bare TiN(100), surface Ti atom (bonded to 5 N, and to Cl of the adsorbate; 0.1 Å above the adsorbate-free surface's top heavy atom; one of 2 alike) beside the adsorbed product of the step HfCl3* → HfCl2* + Cl* (earlier: HfCl4 dissociates at its bond to Cl), coverage 0.86 per nm² by RPBE ΔSCF on r2SCAN+rVV10 geometries (remark: its lab check passed, but had no case like this; the product may have lower forms) → Ti 2p3/2 core-level shift with respect to the substrate line 0.49 eV